Q: What does rev-vdW-DF2//r2SCAN+rVV10 give for the reaction O-Hf(OEt)3* → O-HfH(OEt)2* + MeCH=O (β-hydride elimination; following O-H* + Hf(OEt)4 → O-Hf(OEt)3* + EtOH; the grafted Hf is bonded to one O and one OH of the surface) on α-cristobalite SiO2(101) with 4.9 single silanols per nm² (1.63 nm² cell) (remark: not checked against measurements; the saddle may be that of another motion)?
A: The activation barrier is 1.95 eV, the backward barrier from the adsorbed products is 0.09 eV and the overall activation energy, largest rise from any state to a later one, with desorption included is 2.68 eV.

Task: estimate the HISS + one-dimensional multiphonon theory with HSE06 coupling result for a Se_O center in monoclinic ZnGaInO₄ (#10) (ordered cations, at the O site with nearest neighbours 2 Ga + 2 Zn (d_avg = 2.03 Å), spin moment 0 μB in the +2 charge state and 1 μB in the +1 charge state) (remark: one charge is never the lowest (negative U); one vibration describes it poorly; from an extrapolated curve; other routes probably dominate; such values missed their lab check badly, and real capture can be far faster).
Answer: direct multiphonon-emission cross section for conduction-band electron capture at 300 K, q = +2 1.3e-15 cm²